trigonal Bi3Te2S in P-3m1
functional: r2SCAN+D3(BJ)-ATM
ΔEf: -0.25 eV/atom